According to r²SCAN, NiFe₆Y₄Si₉ in #5 (remark: the magnetic order is undecided) has a magnetic moment of 0.00 μB per atom. According to r2SCAN+U, Cu2Co3O5 in R3m has a magnetic moment of 0.00 μB per atom. According to r²SCAN, Mn3CuPo4 in P4/nmm has a magnetic moment of 0.00 μB per atom. At the r2SCAN+rVV10 level, ZrRh₂S₅ in #167 shows a magnetic moment of 0.00 μB per atom. At the r²SCAN level, CrNi8Si2 in Immm shows a magnetic moment of 0.00 μB per atom. According to r2SCAN+rVV10, Ca2ZrS4 in Pbam has a magnetic moment of 0.00 μB per atom. According to r²SCAN, AgIr in #59 has a magnetic moment of 0.00 μB per atom. According to HSE06, V₂Fe₃O₈ in #36 has a magnetic moment of 0.00 μB per atom. According to r²SCAN, Sc₂CaSrO₅ in #14 has a magnetic moment of 0.00 μB per atom. At the r²SCAN level, Al12W5O33 in C2/m shows a magnetic moment of 0.00 μB per atom. According to r2SCAN+rVV10, TlO₃H₃ in #148 has a magnetic moment of 0.00 μB per atom. According to r2SCAN+rVV10, Sn₂In₂O₅ in #12 has a magnetic moment of 0.00 μB per atom.